DFT results

SrCaTi2O6 (P4/mmm), at 5 GPa; PBE; change in volume -2.694 %
ZnAl2P2I2 (R3m), at 1 GPa; rVV10; change in volume -3.258 %
NbP (niobium phosphide) (I4_1md), at 4 GPa; PBEsol; change in volume -1.878 %
CuPt-ordered In0.5Ga0.5Sb, at 3 GPa; PBE; change in volume -6.102 %
alpha-quartz SiO2 (P3221), at 4.5 GPa; LDA; change in volume -9.377 %
Sr2HfSnO6 (P4/mmm), at 3 GPa; LDA; change in volume -1.567 %
TaVN2 (P4/mmm), at 5 GPa; PBEsol; change in volume -1.391 %
GeHfCSn (R3m), at 2 GPa; PBEsol; change in volume -2.083 %